Calculated properties

Within PBEsol on HSE06 geometries, Pb on Zr's site in monoclinic ZrO2 (P21/c) (charge -1, spin 1/2, about C1 symmetry, nucleus: Zr with 7 O at 2.00 to 2.28 Å, 3.95 Å from the atom with the most spin) (remark: this charge is never the stable one; the isotropic part lacks core polarization) is found to have a ⁹¹Zr dipolar hyperfine term T (A∥ = a_iso + 2T) of -1.10 MHz.

A substitutional silver impurity at the hafnium site in hafnium zirconate (HfZrO4) (Pc, monoclinic) (polar orthorhombic phase, Hf and Zr in alternate (001) planes, charge +1, spin 1, about C1 symmetry, nucleus: Zr with 7 O at 2.02 to 2.26 Å, 4.37 Å from the atom with the most spin) was studied in HSE06 (remark: hardly checked against measurements for such a metal; a lower, rearranged state exists; the isotropic part lacks core polarization), where its ⁹¹Zr dipolar hyperfine term T (A∥ = a_iso + 2T) equals -0.37 MHz.